{"compound": "ReAg2Cl6", "space_group": "R-3", "system": "sheet, 2 layers", "method": "DFT (LDA)", "net moment [μB/atom]": 0.3}